Simulation summary

Calculations on AlCdCuS$_3$ [Cm] (ε$_{biax}$ = -1% in the (001) plane) with DFT-PBEsol yield a mean atomic volume of 19.9 A^3/atom.

Calculations on ordered GaP$_{0.75}$As$_{0.25}$ [P3m1] with DFT-r2SCAN yield a mean atomic volume of 20.9 A^3/atom.